Calculated properties

1. baddeleyite-type HfO2, V_Hf defect, net spin 0 μB at charge 0 and 1 μB at charge -1: HSE06 (remark: a lower electronic state was found; the carrier changes its orbital on the way; one vibration describes it poorly; the host also self-traps holes; such barriers missed their lab check, and real ones can be far lower) classical barrier to hole trapping by the defect in charge state -1, from configuration-coordinate curves 0.06 eV, Marcus barrier for valence-band hole capture by the -1 charge state 0.11 eV
2. reaction SiClOC(CH3)(CHC(CH3)(O))* → acac* + SiCl* on Ni/Si-terminated NiSi(010) (axes b < a < c), acac: acetylacetonate: RPBE//rev-vdW-DF2 (remark: not checked against measurements) reaction energy relative to isolated adsorbed species, without coadsorbate interactions -0.46 eV
3. ZnO (P6_3mc), wurtzite structure, in shear on (11-20) along [0001], other stresses relaxed: r2SCAN lowest vibrational frequency of a small supercell strained 17.5% in shear (rigid translations removed, imaginary shown as negative) 1.88 THz, lowest vibrational frequency of a small supercell strained 24.5% in shear (rigid translations removed, imaginary shown as negative) 1.70 THz
4. aqueous cleavage of the Si-O bond of Si(CH3)3-OSi(OH)3 (a cluster model of a silylated oxide or low-k film) by HF with H3PO4, 3 further explicit waters, etchant at 1 mol/L, its parts already together, direct path with no adduct: ωB97M-V/SMD//B3LYP-D4 (remark: this method missed its lab check) electronic energy change on forming the reactant complex from the isolated reactants -55.8 kJ/mol, electronic energy of the transition state relative to the separated reactants (Si-F forms, Si-O breaks and 2 H transfers) 30.3 kJ/mol, electronic energy change from the isolated reactants to the product complex -55.1 kJ/mol
5. diamond cubic Si (Fd-3m), Sb on Si's site next to a vacancy of Si, charge 0, spin 1/2, about Cs symmetry, nucleus: Si with 4 Si at 2.36 Å, 5.92 Å from the atom with the most spin: PBEsol on HSE06 geometries (remark: the ground state is unsure; the isotropic part lacks core polarization) isotropic hyperfine interaction with the ²⁹Si nucleus -13.3 MHz, ²⁹Si dipolar hyperfine coupling T (A∥ = a_iso + 2T) -1.91 MHz
6. Si dangling-bond defect of the N_2O≡Si type near the interface of Si2N2O on Si(001), 3.4 Å into the amorphous Si2N2O from interface 2, total charge 0, reaction: Si• + H2 → Si-H + H: HSE06 (remark: one path at one site in one model; the released atom ends up bonded, not free; an end point may not be fully relaxed; not checked against measurements) formation energy of the initial state from the neutral dangling bond and gas-phase H2 0.40 eV, apparent activation energy relative to the separated neutral dangling bond and gas-phase H2 1.18 eV, ΔE_rxn (separated reactants → separated products) 0.84 eV
7. Ni solute at the Σ3 (112)[1-10] STGB in fcc Cu, one solute atom per 0.63 nm²: PBEsol (remark: only its sign in r2SCAN was checked against measurements) Δ(2γ_int) per solute atom in the Rice-Wang model, solute at its most stable site on either fracture surface (negative = embrittling) 0.01 eV
8. polar orthorhombic (Pca21) Hf0.5Zr0.5O2 with Ca on 3.12% of the cation sites and compensating vacancies on 1.56% of the O sites, (111) film at +2% biaxial strain, one quasi-random Zr16Hf15CaO63 cell: LDA (remark: not checked against measurements) ⟨ε^S⟩, static relative permittivity 25.9, out-of-plane static dielectric constant at fixed strain 26.3, ε_∞ (mean) 5.26, static dielectric constant along the long a axis at fixed strain 21.9, b-axis static k value at fixed strain 27.6, polar-axis (c) static dielectric constant, strain-clamped 28.4